DFT results

Task: estimate the optB88-vdW//rev-vdW-DF2 result for the surface reaction NH3_ads → NH2_ads + H_ads on Mo(110) with 1.7 × 10¹⁴ cm⁻² of preadsorbed (CH3)3CN (1.75 nm² cell) (remark: the same calculation in rev-vdW-DF2 missed its lab check on clean surfaces' barriers; any barrier to entering the layer is left out).
Answer: apparent activation barrier, referenced to the gas-phase reactant -0.30 eV

Q: What does RPBE//rev-vdW-DF2 give for the reaction Ru(PhEt)(chd)* → Ru(chd)* + PhEt* on Ru(0001) precovered with 7.5 NH per nm² (1.59 nm² cell, PhEt: ethylbenzene, chd: 1,3-cyclohexadiene) (remark: DFT didn't follow the whole path)?
A: The apparent activation barrier, referenced to the gas-phase reactant is 2.57 eV.